First-principles data

- CdZr3N4 [I4/mmm, tetragonal]: HSE06 formation energy -1.24 eV per atom
- BSe [Fmm2]: optPBE-vdW formation energy -0.14 eV per atom